We ran ωB97X-D3(BJ) on gaseous CuCl(PF3)⁻ (doublet, anion of: chloro(trifluorophosphine)copper) and found that its net atomic charge of copper in the Hirshfeld scheme is 0.17 e, its net atomic charge of chlorine in the Hirshfeld scheme is -0.53 e, its q_Hirshfeld(PF3) is -0.64 e, its Hirshfeld ρs(Cu) is 0.08, its Hirshfeld ρs(Cl) is 0.01 and its Hirshfeld spin population on the trifluorophosphine ligand is 0.91. When a Mg atom occupying a Si lattice site complexed with a S atom occupying an O lattice site (MgSi–SO) in low quartz (SiO2) (charge 0) is calculated with r2SCAN meta-GGA (remark: such values missed their lab check), the initial-state shift in O 1s core-electron binding energy (ΔCEBE) from its perfect-crystal value, for a single atom 1.2 Å from the defect center is 1.52 eV, the initial-state shift in O 1s core-electron binding energy (ΔCEBE) from its perfect-crystal value, for a single atom 1.9 Å from the defect center is -2.21 eV, the initial-state shift in O 1s core-electron binding energy (ΔCEBE) from its perfect-crystal value, for a single atom 2.2 Å from the defect center is -2.20 eV, the initial-state shift in Si 2p core-electron binding energy (ΔCEBE) from its perfect-crystal value, for a single atom 2.8 Å from the defect center is 0.52 eV, the initial-state shift in Si 2p core-electron binding energy (ΔCEBE) from its perfect-crystal value, for a single atom 3.0 Å from the defect center is 0.23 eV and the initial-state shift in Si 2p core-electron binding energy (ΔCEBE) from its perfect-crystal value, for a single atom 3.1 Å from the defect center is -1.04 eV. When SiCl4 adsorbed on Si(100)-(2×1), with one F on each dimer atom (coverage 0.85 per nm², intact) is calculated with ωB97M-V//r²SCAN+rVV10 (remark: not checked against measurements), the adsorption energy (negative if bound) is -0.37 eV. When an In atom (bonded to 6 O and 1 H; to 6 O without the defect; 2.27 Å from the defect) at interstitial H (charge -1; as H on metal; nearest metals In at 1.9 Å, Zn at 1.9 Å, In at 2.3 Å, Ga at 3.1 Å and In at 3.3 Å) in amorphous InGaZnO4 of low density (4.75 g/cm³) is calculated with r2SCAN meta-GGA (remark: not checked against measurements; a learned potential made the glass; usually not the lowest form at this charge; includes a lasting rearrangement of the glass; without the cell's charged background, about 0.2 eV higher per unit of positive charge; with the core hole its sign may differ), the In 1s BE shift (initial state only) vs. mean In BE of the defect-free film is 0.12 eV and the In 1s binding energy shift without final-state effects, relative to the same atom in the absence of the defect is 0.37 eV. When gaseous Al(nPr)Cl⁺ (singlet, cation of: chloro(propyl)aluminium) is calculated with ωB97X-D3(BJ), the zero-point energy is 2.592 eV. We ran CCSD(T)//ωB97X-D3(BJ) on the reaction C2H2(g) + e⁻ → CH⁺(g) + CH⁻(g) + e⁻ (parent molecule: acetylene) (remark: not checked against measurements) and found that its thermochemical threshold Eth(0 K) is 19.17 eV. When the gas-phase dissociative electron attachment e⁻ + InMe2(nBu) → InMe(nBu)⁻ + CH3 is calculated with ωB97M-V//ωB97X-D3(BJ) (remark: not checked against measurements), the thermochemical threshold Eth(0 K) is 1.48 eV. We ran optB88-vdW//rev-vdW-DF2 on the reaction MoO2I2* → MoOI2* + O* on Mo(111) (remark: the same calculation in rev-vdW-DF2 missed its lab check; a bond is so stretched that an adsorbate may be little more than its pieces; it probably has a faster way to split) and found that its transition-state energy relative to the adsorbed reactant is 0.64 eV. When the reaction SiMe3Cl → SiMe3* + Cl* (SiMe3Cl = chlorotrimethylsilane) on bare TiN(100) (1.16 nm² cell) is calculated with r²SCAN+rVV10 (remark: not checked against measurements), the E(adsorbed products) − E(separated reactants) is -0.98 eV. When gaseous SO2Br⁻ (singlet, anion of: bromodioxosulfur) is calculated with ωB97X-D3(BJ), the ω_harm (mode 1 of 6, numbered by increasing wavenumber) is 131 cm⁻¹, the ω_harm (mode 2 of 6, numbered by increasing wavenumber) is 175 cm⁻¹, the ω_harm (mode 3 of 6, numbered by increasing wavenumber) is 342 cm⁻¹, the ω_harm (mode 4 of 6, numbered by increasing wavenumber) is 545 cm⁻¹, the ω_harm (mode 5 of 6, numbered by increasing wavenumber) is 1175 cm⁻¹ and the ω_harm (mode 6 of 6, numbered by increasing wavenumber) is 1328 cm⁻¹. We ran r2SCAN meta-GGA on Nb4AlC3 [P63/mmc] (r2SCAN structure) and found that its (ρ₀λ)_a, constant mean free path is 18.6 ×10⁻¹⁶ Ω m², its ρ₀λ product along c (constant mean free path approximation) is 38.3 ×10⁻¹⁶ Ω m² and its ρ·λ (constant-MFP model, with ρ taken as 3/Tr σ) is 22.5 ×10⁻¹⁶ Ω m². We ran DFT (PBEsol) on Be/O co-substituted wurtzite GaN (4.17% of cation sites Be, 4.17% of anion sites O) (stress-free, one quasi-random Ga46Be2N46O2 cell, single domain) (remark: the same calculation in r2SCAN+rVV10 missed its lab check) and found that its piezoelectric strain coefficient d33 is 2.7 pm/V, its piezoelectric strain coefficient d31 is -1.2 pm/V, its piezoelectric strain coefficient d15 is -2.2 pm/V and its effective piezoelectric coefficient d33,f of a clamped film along c is 2.10 pm/V.